First-principles data

Formula  Symmetry  Case  Functional  Remark  Result
Hf2WAl2Ga  C2/m  +2.25% shear strain between [001] and [010]  HISS+SOC  -  computed band gap 0.00 eV
Ca2Ga2O5  Ima2  +2% (001) biaxial strain, out-of-plane dimension fixed  hybrid DFT (HSE06)  -  computed band gap 3.58 eV
ordered Sn0.2Ge0.8O  C2/m  -  SevenNet-l3i5 (machine-learned potential)  doubtful: it relaxed to a cell whose proportions differ from the given one's by over 8%; without LO-TO splitting  highest zone-center phonon 611 cm-1
Pb2SnS3  Amm2  -  mBEEF  -  computed band gap 1.03 eV
ordered Cd0.25Hg0.25Zn0.5Te  Cm  (001)-plane biaxial strain: -1%  DFT (r2SCAN)  -  energy relative to the unstrained cell 1.429 meV/atom; mean in-plane stress, positive in tension -0.666 GPa
Hf3V2C3N2  I4/mmm  -  DFT-PBEsol  without LO-TO splitting  highest zone-center phonon 725 cm-1
Mn3Cu3Se8  R-3m  120° spin structure  HISS  -  computed band gap 0.00 eV
C12H12S4  P2_1/c  8 GPa  TASK  -  hole mass (harmonic mean over directions) 0.529 m_e
LuCo2Ni  P4/mmm  -  DFT (r2SCAN)  doubtful: it relaxed to a cell whose proportions differ from the given one's by over 8%  volume 13.9 Å³/atom
TiFe2Zn  P4/mmm  -  WC  doubtful: it includes the strain energy of another functional's geometry  formation energy -0.13 eV/atom
chalcopyrite cadmium silicon diphosphide  -  -2.4% [110] uniaxial strain  GLLB-SC  -  electron effective mass 0.35 m_e
Fe3Co3Ni4  P3m1  -  DFT (r2SCAN)  -  density 8.736 g/cm³; mean distance to the nearest neighbour 2.476 Å; lattice constant a 2.488 Å; lattice constant c 20.53 Å; mean distance from the Ni site to its 12 nearest neighbours 2.488 Å
NbMo3S2Se6  P3m1  -  HLE17  -  density of states within about 0.4 eV of the Fermi level 0.234 states/eV per atom
SrCaPd2Al6  Amm2  -  hybrid DFT (HSE06)  -  computed band gap 0.00 eV
Fe4PdAl2  R-3m  at 2 GPa  MS-B86bl  -  density of states within about 0.2 eV of the Fermi level 0.432 states/eV per atom; spin polarisation near the Fermi level 0.64 %; largest spin moment on one atom 2.345 μB
Sn2GeSeTe2  P3m1  (0001)-plane biaxial strain: -3%  PET-MAD-S 1.6 (machine-learned potential)  -  energy relative to the unstrained cell 8.624 meV/atom; mean in-plane stress, positive in tension -1.496 GPa
CrFe2Te4  C2/m  -  DFT-PBEsol  -  mean distance from the Fe site to its 9 nearest neighbours 2.835 Å
Li2CdSiS4  I-42m  -  DFT (r2SCAN)  -  volume 20.6 Å³/atom
triclinic CaGe2O5  -  (001)-plane biaxial strain: -1.5%  hybrid DFT (HSE06)  -  computed smallest direct gap 4.836 eV; energy relative to the unstrained cell 4.804 meV/atom; mean in-plane stress, positive in tension -4.244 GPa
Hf2FeCo6  C2/m  (010)-plane biaxial strain: +3%  DFT (r2SCAN)  -  density of states within about 0.2 eV of the Fermi level 0.904 states/eV per atom; spin polarisation near the Fermi level -50.22 %; largest spin moment on one atom 2.561 μB
YbI2 (ytterbium diiodide)  Pnnm  [001], [100] shear strain component = +1.8%  EV93  4f levels left out  median energy of the optical transitions 7.281 eV
ordered HfS0.5Te1.5  P-3m1  -  r2SCAN+rVV10  -  formation energy -1.18 eV/atom
CuZn5Ga4  R-3m  -  DFT (r2SCAN)  -  density 7.292 g/cm³; mean distance to the nearest neighbour 2.690 Å; lattice constant a 2.749 Å; lattice constant c 69.88 Å; mean distance from the Cu site to its 12 nearest neighbours 2.651 Å
NiCo6Ag  P4/mmm  -  DFT-PBEsol  -  magnetic moment 1.34 μB/atom
C6H4N2O  P2_1/c  0.5 GPa  HSE06+D3  -  computed band gap 3.47 eV
LuSc2ZnN  P4/mmm  -  MACE-MPA-0 (machine-learned potential)  -  formation energy -0.95 eV/atom
HfNbS3Te  P3m1  +0.75% [1-100] uniaxial strain  r2SCAN+rVV10  -  lattice constant a 3.589 Å; lattice constant c 12.27 Å; density 6.033 g/cm³; mean distance to the nearest neighbour 2.565 Å; shortest distance from Hf to its first shell of neighbours 2.488 Å; longest distance from Hf to its first shell of neighbours 2.490 Å
KRhGeS4  Imma  on the lattice of AgRhGeS4  LC-ωPBE  -  onset of strong absorption (10 per μm) 7.437 eV; reflectance at 589 nm 14.51 %; refractive index at 589 nm 2.231; extinction coefficient at 589 nm 0.000; refractive index at 193 nm 2.685; extinction coefficient at 193 nm 0.000
NiTaF6  Fm-3m  with the lattice vectors of PdTaF6  PBEsol+DMFT  -  computed band gap 3.62 eV
MnPd3Cu4  Immm  -  DFT-PBEsol  -  density of states within about 0.2 eV of the Fermi level 0.326 states/eV per atom; spin polarisation near the Fermi level -22.88 %; largest spin moment on one atom 3.784 μB
RuP4 (ruthenium tetraphosphide)  C222_1  with the lattice vectors of FeP4  hybrid DFT (HSE06)  -  mean distance to the nearest neighbour 2.145 Å; mean distance from the Ru site to its 6 nearest neighbours 2.277 Å
Sc2PSe  Pmmn  +0.75% biaxial strain in the (001) plane  hybrid DFT (HSE06)  -  computed band gap 0.00 eV